Simulation summary

Within LAK ΔSCF on r2SCAN geometries, an O atom (neighbours Ga at 1.89 Å (which has 4 O), In at 2.12 Å (3 O), In at 2.15 Å (5 O); 3.39 Å from the defect) at an O vacancy (charge 0; the missing O was bonded to 2 In and 2 Zn; nearest metals In at 1.5 Å, Zn at 2.3 Å, In at 2.3 Å, Zn at 3.3 Å and Ga at 3.4 Å) in low-density a-InGaZnO4 (ρ = 5.24 g/cm³) (remark: not checked against measurements; a learned potential made the glass) is found to have an O 1s BE shift vs. mean O BE of the defect-free film of -0.20 eV.

Within transition-state theory on CCSD(T)//PBE0-D3(BJ), the gas-phase reaction SiMe3Cl + HF → SiMe2FCl + CH4 (remark: not checked against measurements; the barrier from the reactants' complex may be much higher) is found to have a log10 of the pseudo-first-order rate constant in s⁻¹ at 100 Pa of co-reactant and 200 °C of -13.7, a log10 of the pseudo-first-order rate constant in s⁻¹ at 100 Pa of co-reactant and 300 °C of -10.8 and a log10 of the pseudo-first-order rate constant in s⁻¹ at 100 Pa of co-reactant and 400 °C of -8.8.

The reaction RuO4 → RuO4* (with its Ru=O added across a bond of the surface's Si, which opens) on F-terminated amorphous SiO2 (4.1 F nm⁻²) (1.45 nm² cell) was studied in ωB97M-V//r2SCAN+rVV10 (remark: r2SCAN+rVV10 missed its lab check on barriers; a higher saddle may lie on the way; an unconfirmed saddle; its electronic state is in doubt; one patch of a glass that a learned potential made; the slab has a lower form), where its ΔE‡ (from the adsorbed state) equals 1.19 eV and its E_TS − E(separated reactants) equals 0.69 eV.

A Zn atom (bonded to 3 O at 1.85 to 2.09 Å) in amorphous In-Ga-Zn oxide (In:Ga:Zn = 2:1:3) (defect-free, quenched sample 1) was studied in LAK on r2SCAN geometries (remark: such values missed their lab check; a learned potential made the glass; the sign means little, as η is near 1), where its ⁶⁷Zn NQCC (C_Q) equals 46.0 MHz.

the ligand dissociation step on Rh(211) (BHOC(CF3)(CHC(CF3)(O))* → hfac* + BH*) (hfac: hexafluoroacetylacetonate) was studied in harmonic transition-state theory on rev-vdW-DF2 (remark: this method missed its lab check on barriers; further bonds break past the saddle), where its decadic logarithm of the forward rate coefficient in s⁻¹ at 200 °C equals 5.4, its decadic logarithm of the forward rate coefficient in s⁻¹ at 300 °C equals 6.7, its decadic logarithm of the forward rate coefficient in s⁻¹ at 400 °C equals 7.6 and its log10(k_rev/s⁻¹) at 300 °C, per site at unit coverages equals 7.2.

Within r2SCAN meta-GGA, an arsenic vacancy in zinc-blende aluminum arsenide [F-43m] (in its lowest form at each charge) (remark: not checked against measurements) is found to have a principal value of the isotropic elastic dipole tensor, P, for q = +1 and E_F = E_VBM (positive = expansive) of -5.2 eV.

A defect pair of a gold substitutional and interstitial carbon in diamond cubic silicon [Fd-3m] (charge 0, spin 3/2, about Cs symmetry, nucleus: Si with 4 Si at 2.32 to 2.36 Å, 3.31 Å from the atom with the most spin, mean of 2 alike) was studied in r2SCAN on HSE06 geometries (remark: a state with opposed spins is lower; the ground state is unsure; the isotropic part lacks core polarization), where its isotropic hyperfine interaction with the ²⁹Si nucleus equals -23.1 MHz and its anisotropic HF interaction constant b for ²⁹Si (defined by A∥ = a + 2b) equals -2.03 MHz.

The reaction O-H* + MoO2Cl2 → O-MoOCl2(OH)* on OH-terminated a-MoO3 (4.1 OH/nm²) as a model for molybdenum native oxide (1.46 nm² cell, gas at 10 Pa) was studied in transition-state theory on HSE06-D3(BJ)//r2SCAN+rVV10 (remark: r2SCAN+rVV10 missed its lab check on sticking probabilities; an approximate top, which may be no true saddle; one patch of a glass that a learned potential made; the product can fall back, so it assumes a further step that takes 1 s; with estimated vibrations), where its lg(r_net / s⁻¹) per site, competing pathways excluded, T = 150 °C equals -16.1, its lg(r_net / s⁻¹) per site, competing pathways excluded, T = 250 °C equals -15.6, its lg(r_net / s⁻¹) per site, competing pathways excluded, T = 350 °C equals -15.3 and its lg(r_net / s⁻¹) per site, competing pathways excluded, T = 450 °C equals -15.0.

the surface reaction H2O(ads) → OH(ads) + H(ads) on Al/Ni-terminated NiAl(110) initially covered with 10.7 O adatoms per nm² (0.94 nm² cell) was studied in optB88-vdW//rev-vdW-DF2 (remark: the same calculation in rev-vdW-DF2 missed its lab check on clean surfaces' barriers; the surface itself rearranges; an adsorbed state may be short-lived; the barrier may be too high, as the path starts above the reactants' lowest state), where its transition-state energy relative to the separately adsorbed products equals 1.54 eV.

An O atom (bonded to 2 Ga and 1 Zn; 3.03 Å from the defect) at an O vacancy holding one H (charge -1; as H on metal; the missing O was bonded to 3 Ga; nearest metals Ga at 1.8 Å, Ga at 1.9 Å, Ga at 2.3 Å, Zn at 3.1 Å and Zn at 3.2 Å) in amorphous Ga-Zn oxide (Ga:Zn = 1:1) was studied in r2SCAN meta-GGA (remark: not checked against measurements; a learned potential made the glass; metals trap two of the electrons, and in HSE06 such forms are almost never as stable as charge +1; without the cell's charged background, about 0.2 eV higher per unit of positive charge; with the core hole its sign may differ), where its initial-state O 1s core-level binding energy shift relative to the O average in the defect-free film equals 0.11 eV and its initial-state ΔBE(O 1s) vs. the same atom without the defect equals -0.20 eV.

electron-impact ion-pair formation from gas-phase SiBrI2 giving SiBrI⁺ and I⁻ was studied in r2SCAN-D4//ωB97X-D3(BJ) (remark: not checked against measurements), where its 0 K thermochemical threshold energy equals 7.47 eV.

Within DD-PBE0 on HSE06 geometries, a defect pair of a titanium substitutional on silicon and interstitial hydrogen in beta-silicon nitride (charge -2, spin 1/2, about Cs symmetry, nucleus: Ti with 1 H at 1.78 Å and 4 N at 1.93 to 2.07 Å, part of the defect and with the most spin) (remark: transition-metal guests' couplings missed their lab check; the orbital term is left out, and may be large) is found to have a dipolar hyperfine constant T for ⁴⁷Ti (A∥ = a_iso + 2T) of 15.5 MHz.

Within rev-vdW-DF2, CHCCHCCF2 on Al-terminated θ-CuAl2(001) (remark: this method missed its lab check on binding energies) is found to have a G_ads (harmonic), 10 Pa, 200 °C of -2.34 eV, a G_ads (harmonic), 10 Pa, 300 °C of -2.02 eV and a G_ads (harmonic), 10 Pa, 400 °C of -1.71 eV.

a layer of atomic H on the Al/Sc-terminated Al3Sc(111) surface (10.3 H atoms/nm²) was studied in BEEF-vdW on rescaled rev-vdW-DF2 geometries (remark: the same calculation in rev-vdW-DF2 missed its lab check on pure metals), where its mean adsorption energy per H atom (H taken from gaseous ½ H2, negative if exothermic) equals -0.16 eV.

Within DFT (PBEsol), Ag2ScAl [Fm-3m] (remark: not checked against measurements) is found to have a λ_e-ph of 0.339, a transport lambda from the Eliashberg transport spectral function, 2∫α²_trF(ω)/ω dω of 0.368 and an Allen-Dynes logarithmic average phonon frequency of 11.1 meV.

Within RPBE + Boltzmann transport, AuCu3-type YIn3 [Pm-3m] (remark: the same calculation in r2SCAN missed its lab check) is found to have a carrier mean free path of the electrons at 295 K, as the ρλ product over the electron-phonon resistivity of 7.63 nm and a current-weighted electron MFP at 295 K of 8.54 nm.

interstitial oxygen in amorphous indium gallium oxide (In:Ga = 1:1) (at a site where it rests at charge 0 as a peroxide ion, with O bonded to Ga at 1.90 Å, In at 2.18 Å, In at 2.53 Å, and O bonded to In at 2.13 Å, In at 2.43 Å, Fermi level at the conduction band minimum, against ½O2) was studied in HSE06 hybrid DFT (remark: a learned potential made the glass; not checked against measurements, and a related check on crystals missed; one site in one model), where its energy of formation for charge state 0 equals 1.14 eV and its energy of formation for charge state -2 equals -0.76 eV.

A rhodium substitutional on zirconium in baddeleyite (zirconium dioxide) (charge -1, atom: Zr with 7 O at 2.06 to 2.30 Å, 3.6 Å from the defect) was studied in HSE06 ΔSCF on r2SCAN geometries (remark: such values missed their lab check, which had only other elements), where its Zr 3d XPS chemical shift relative to the defect-free host equals -0.41 eV.

Within r2SCAN meta-GGA, V_Al on the La-terminated C15 Al2La(331) surface (ideal cut, lowest-energy termination) (remark: not checked against measurements; uses lower magnetic states in which it wasn't relaxed; this ideal face wouldn't be stable in equilibrium) is found to have a Vineyard attempt frequency along [-110] of 60 THz and an unstable-mode frequency at the saddle point, [-110] hop (magnitude) of 2.7 THz.

one Re atom on free-standing monolayer h-BN with a single B vacancy (at the transition state for passing through) was studied in r2SCAN+rVV10, where its out-of-plane distance from the centre plane of the sheet equals 0.04 Å, its Bader charge of Re equals 1.30 e, its Hirshfeld spin population of Re, N↑ − N↓ equals 1.43 Bohr magnetons, its total magnetic moment equals 2 Bohr magnetons, its shortest Re-N distance equals 1.84 Å and its E_def of the sheet equals 1.08 eV.

CF2CO(a) → CFCO(a) + F(a) on the Ru(0001) facet was studied in optB88-vdW//rev-vdW-DF2 (remark: not checked against measurements), where its ΔE of reaction with adsorbates at infinite separation equals -0.70 eV.

a 5-layer stack of GaSe in AbbA BccB CaaC AbbA BccB stacking (sites lettered from the bottom, anions in capitals) was studied in r2SCAN+rVV10 (remark: not checked against measurements), where its theoretical VBM–CBM gap equals 1.63 eV.

the gas-phase dipolar dissociation e⁻ + TaCl5(PH3) → TaCl5⁻ + PH3⁺ + e⁻ was studied in B2GP-PLYP-D3(BJ)//ωB97X-D3(BJ) (remark: not checked against measurements), where its 0 K thermochemical threshold energy equals 7.99 eV.

Within RPBE//rev-vdW-DF2, C2H6* → 2 CH3* on Si-terminated NbSi2(10-12) (remark: not checked against measurements) is found to have a ΔE of reaction with adsorbates at infinite separation of -0.25 eV.

The reaction MoOCl4 → MoOCl3* + Cl* at a full inhibitor layer of 3-hexyne (bound by hexyne → C6H9* + ½ H2; 3.4 per nm²), less one molecule per cell, on W (110), bare (1.48 nm² cell) was studied in optB88-vdW//r2SCAN+rVV10 (remark: not checked against measurements; from a constrained structure, not a true saddle), where its E_TS − E(separated reactants) equals -4.80 eV.

the gas-phase reaction Ru(CH3)Cp(CO)2 → Ru(CH3)(CO)2 + Cp was studied in r2SCAN+rVV10//PBE0-D3(BJ) (remark: not checked against measurements), where its enthalpy of reaction at 298 K equals 409.4 kJ/mol.

The recoil ejection of Cl from the surface of clean Cu(111) surface after addition of 6.1 Cl/nm² (kick along the outward normal to the Cl atom, which has 3 Cl-Cu bonds to the surface and is outermost, 0.66 nm² cell at 0 K) was studied in r2SCAN+rVV10 on r2SCAN geometries (remark: the same calculation in r2SCAN missed its lab check on differences between elements' cohesive energies), where its E_removal (neutral Cl to infinite separation, unrelaxed) equals 3.68 eV.

Within PBE0-D3(BJ)//ωB97X-D3(BJ), the gas-phase ion-pair formation e⁻ + In(O)Me → InMe⁺ + O⁻ + e⁻ (remark: not checked against measurements) is found to have a 0 K thermochemical threshold energy of 9.21 eV.

Within scalar-relativistic r2SCAN, an isolated Ti⁰–Te⁰ atom pair (lowest electronic state found, head-on collision, by centre-of-mass energy) (remark: not checked against measurements) is found to have an apsis of the collision at 300 eV of 0.862 Å, an apsis of the collision at 1000 eV of 0.611 Å and an apsis of the collision at 3000 eV of 0.4253 Å.

Within r2SCAN+rVV10, (Y, Ta):HfO2, antipolar orthorhombic Pbca, Y/(all cations) = 12.5%, Ta/(all cations) = 12.5% (stress-free, one quasi-random Hf24Y4Ta4O64 cell) is found to have an effective CN of Y of 6.8, a mean Y bond length of 2.254 Å, an effective CN of Hf of 6.8, a mean Hf bond length of 2.136 Å, an effective CN of Ta of 6.7 and a mean Ta bond length of 2.048 Å.

Within r2SCAN meta-GGA, interstitial H near the a-HfO2/a-Al2O3 interface (1.9 Å into the amorphous Al2O3 from interface 2, bonded to 1 O at charge +1, bonded to 2 Hf at charge -1) (remark: one site in one model; shallow levels aren't counted; its depth differs with its charge) is found to have a stable charge state at the VBM of amorphous HfO2 of 1 e and a stable charge state with the Fermi level at the conduction band minimum of a-HfO2 of -1 e.

Within HSE06 hybrid DFT, interstitial chromium in zinc-blende SiGe (an ordered alloy, in the lowest form on its migration path) (remark: a rival form or path lies close; not checked against measurements) is found to have a trace of the relaxation volume tensor for q = +1, E_F at the VBM of 11.5 Å^3 and a relaxation volume for q = +1, E_F at the CBM of 8.6 Å^3.